First-principles data

compound & theory & remark & Eth (thermochemical, 0 K) [eV] \\
\hline
electron-impact ion-pair formation from gas-phase Ta(OH) giving Ta⁺ + OH⁻ & CCSD(T)//ωB97X-D3(BJ) & not checked against measurements; spin-contaminated; an atom's spin-orbit lowering may be too small & 10.65 \\